Computed values

compound  symmetry  system  functional  remark  computed Eg [eV]
Th4N2Bi2SO  C222, orthorhombic  +1.5% biaxial strain in the (100) plane  DFT-PBEsol  doubtful: the gap is so narrow that the bands may be crossed or inverted  0.12
Ta6V2Pd  Immm, orthorhombic  +1.5% uniaxial strain along [010]  DFT-PBEsol  -  0.00
Ag3Cu5  P2/m, monoclinic  -1.5% biaxial strain in the (001) plane  DFT-PBEsol  -  0.00
Sr2Sb3AsP2  P1  -  DFT-HSE06  -  0.46
Sr4Pd8Bi3Sb  Fmm2  -3% biaxial strain in the (010) plane  DFT-PBEsol  -  0.00
Sc2C3N6  R-3c, rhombohedral  at 10 GPa  M06-HF  -  10.03
half-Heusler YNiSb  -  +1.6% biaxial strain in the (001) plane  DFT-HSE06  -  0.35
Na2LiCa6N3S3  C2/m, monoclinic  -  DFT-PBEsol  -  0.95